AK13 run on Cu₆NbTe₈V in P-4m2 finished: hole mass (harmonic mean over directions) = 0.550 m_e
GGA-PBEsol run on BaBi₄O₁₂Sr in C2/m, +1.6% biaxial (001) strain at constant perpendicular cell length finished: hole mass (harmonic mean over directions) = 4.041 m_e, energy relative to the unstrained cell = 3.818 meV/atom, mean in-plane stress, positive in tension = 2.571 GPa
N12 run on Al₂BaGa₂O₇ in R32 (remark: doubtful) finished: hole mass (harmonic mean over directions) = 6.427 m_e
PBEsol+SOC run on LuO₆SbZr in P312 (remark: doubtful) finished: hole mass (harmonic mean over directions) = 2.191 m_e